The (10-10) surface of BaPd2Au3 [P6/mmm] was studied in r2SCAN, where its surface energy per unit area equals 1.08 J m⁻².